HSE06 hybrid DFT run on LuNi4Ga2Al in R-3m, No. 166, (10-10) in-plane biaxial strain of -1% finished: electronic density of states near the Fermi level (within about 0.2 eV) = 0.347 states/eV per atom, E_strained − E_unstrained = 1.676 meV/atom, ⟨σ_∥⟩ (tension positive) = -1.837 GPa
HSE06 hybrid DFT run on Hf3NiN in Cmcm finished: electronic density of states near the Fermi level (within about 0.2 eV) = 0.330 states/eV per atom
r2SCAN meta-GGA run on LaSn in Cmcm, +4.5% shear strain between [100] and [010] finished: electronic density of states near the Fermi level (within about 0.2 eV) = 0.755 states/eV per atom, average Fermi velocity = 3.487 10⁵ m/s, E_strained − E_unstrained = 5.795 meV/atom, shear stress τ = 1.281 GPa
HSE06 hybrid DFT run on ordered Bi2Se0.5Te2.5 in Imm2, No. 44 finished: electronic density of states near the Fermi level (within about 0.2 eV) = 0.527 states/eV per atom